Simulation summary

In$_2$K (No. 74) was studied in GGA-PBEsol, where its Debye temperature from elastic constants equals 163.5 K.

Within GGA-PBEsol, 2H-barium nickelate (P6_3/mmc) (under biaxial strain of +2% in the (0001) plane) (remark: doubtful) is found to have a mean electronic dielectric constant ε$_∞$ of 6.146 and a mean long-wavelength refractive index of 2.479.

Within GGA-PBEsol, PrYO2 (R-3m) is found to have a mean density of states in a window of roughly ±0.2 eV centred on E$_F$ of 1.666 states/eV per atom, a Fermi-surface average of v$_F$ of 0.696 10⁵ m/s, a spin polarisation near the Fermi level of 89.19 % and a highest spin moment of any atom of 1.845 Bohr magnetons.

Al$_2$GaBP$_4$ (No. 25) (at 4.5 GPa) was studied in RS-DDH, where its computed direct band gap equals 1.489 eV.

Within r²SCAN-L, IrAgK$_2$H$_6$ (No. 164) is found to have a computed VBM–CBM gap of 2.82 eV.

LaAgCdSb2 (P3m1) (at 4 GPa) was studied in LDA, where its min. optical phonon freq. at Γ (imag. as negative) equals 48.26 cm-1.

VP (No. 194) (started as wurtzite) was studied in r²SCAN, where its basal-plane ρλ equals 21.40 10⁻¹⁶ Ω m², its ρ$_{0λ}$ along c equals 9.742 10⁻¹⁶ Ω m² and its relative energy E$_{rel}$ vs. the NiAs-type polymorph equals 344.1 meV per atom.

Within rVV10, Sc$_2$SeTe$_2$ (No. 166) is found to have a bulk modulus B$_0$ of 34 GPa.

Within PET-MAD-S 1.6 (machine-learned potential), Lu2PdAl6 (P-3m1) is found to have a modulus of rigidity (Hill average) of 46.78 GPa, an E$_{Hill}$ of 119.6 GPa, a second-order elastic constant C$_{11}$ of 160.3 GPa, a second-order elastic constant C$_{12}$ of 45.35 GPa, a second-order elastic constant C$_{13}$ of 61.08 GPa and a second-order elastic constant C$_{33}$ of 154.6 GPa.

ordered Mg$_{0.5}$Hg$_{0.5}$Se (No. 122) (+1% uniaxial strain along [001]) was studied in r²SCAN, where its min. optical phonon freq. at Γ (imag. as negative) equals 27.93 cm-1.

Within GGA-PBEsol, rhombohedral Rb$_2$KAu$_3$Bi$_2$ (R$\bar{3}$m) is found to have a m$_h$* (harmonic average over directions) of 0.404 m_e.

antiperovskite InSc$_3$N (No. 221) (-3% uniaxial strain along [111], other dimensions held) was studied in GGA-PBEsol (remark: without LO-TO splitting), where its top zone-centre optical mode equals 519 cm-1.

Within BEEF-vdW, Nb$_2$TaC$_2$ (No. 166) is found to have a mean density of states in a window of roughly ±0.2 eV centred on E$_F$ of 0.381 states/eV per atom.

Within GGA-PBEsol, SrHfV2O8 (C2/m) (+1.5% uniaxial strain along [001]) is found to have an energy relative to the unstrained structure of 0.864 meV per atom and a σ (uniaxial, tension positive) of 1.208 GPa.

Within r²SCAN, Ga$_2$Cu$_2$ScY (No. 164) (at 9 GPa) is found to have a volumetric strain of -7.793 %.

AgCsTe (No. 194) was studied in GGA-PBEsol, where its bulk modulus B$_0$ equals 27 GPa.

Pt$_2$TiS$_3$Se$_3$ (No. 156) (-3% biaxial strain in the (0001) plane) was studied in rev-vdW-DF2, where its mean density of states in a window of roughly ±0.2 eV centred on E$_F$ equals 0.129 states/eV per atom.

AlLa$_3$S (No. 221) (on the lattice of La3ScS) was studied in r²SCAN, where its computed VBM–CBM gap equals 0.00 eV.

Ti3Se2 (I4/mmm) was studied in HSE, where its mean density of states in a window of roughly ±0.2 eV centred on E$_F$ equals 0.291 states/eV per atom.

In$_3$TlH$_4$O$_4$ (No. 1) was studied in rVV10 (remark: doubtful: the gap is so narrow that the bands may be crossed or inverted), where its computed direct band gap equals 0.532 eV.

ordered Ga$_{0.4}$Al$_{0.6}$As (No. 8) (-2.4% uniaxial strain along [100]) was studied in HSE03, where its computed direct band gap equals 1.901 eV, its energy relative to the unstrained structure equals 5.563 meV per atom and its σ (uniaxial, tension positive) equals -3.224 GPa.

Al$_2$Ti (No. 63) was studied in r²SCAN, where its volumetric mass density equals 3.530 g/cm3, its nearest-neighbor distance averaged over all atoms equals 2.733 Å, its length of lattice vector a equals 3.951 Å, its lattice constant b equals 12.85 Å, its unit-cell parameter c equals 3.775 Å and its avg. NN distance at the Ti site (12 neighbors) equals 2.826 Å. In experiments on Al2Ti (I41/amd), the density is 3.512 g/cm³ (X-ray density).

Within GGA-PBEsol, ZrLaNO$_2$ (No. 24) is found to have a static relative permittivity of 49.3.

Within N12, KInO2 (P63/mmc) is found to have a static relative permittivity of 10.3.